DFT results

CCHCHCHCHCH ring adsorbed on Mo(110) by r²SCAN+rVV10//rev-vdW-DF2 (remark: the same calculation in rev-vdW-DF2 missed its lab check) => E_f (vs. CH4(g), H2(g)) 5.35 eV